Simulation summary

HSE06 with spin-orbit coupling where it matters, at 300 K gives beta′-MoO3 (space group P21/c) a conduction-band DOS effective mass from HSE06 of 1.21 mₑ.

HSE06 with spin-orbit coupling where it matters, at 300 K gives Ga2 Ge2 O7 (space group P2₁/c, #14) a conduction-band DOS effective mass from HSE06 of 0.32 mₑ.

HSE06 with spin-orbit coupling where it matters, at 300 K predicts that Ag2 Be1 S4 Si1 (space group I4̄, #82) has a conduction-band DOS effective mass from HSE06 of 0.26 mₑ.

HSE06 with spin-orbit coupling where it matters, at 300 K predicts that chalcopyrite MgSnAs₂ has a conduction-band DOS effective mass from HSE06 of 0.10 mₑ.

HSE06 with spin-orbit coupling where it matters, at 300 K gives As1 F1 Nb2 O6 (space group Imma, #74) a conduction-band DOS effective mass from HSE06 of 0.73 mₑ.

HSE06 with spin-orbit coupling where it matters, at 300 K gives Hg5 S1 Te4 (space group P3m1, #156) (carriers: electrons) a conduction-band DOS effective mass from HSE06 of 0.54 mₑ.

HSE06 with spin-orbit coupling where it matters, at 300 K gives Cd1 Ge1 In2 P4 (space group I4̄2m, #121) a conduction-band DOS effective mass from HSE06 of 0.10 mₑ.

HSE06 with spin-orbit coupling where it matters, at 300 K predicts that orthorhombic magnesium germanium nitride has a conduction-band DOS effective mass from HSE06 of 0.26 mₑ.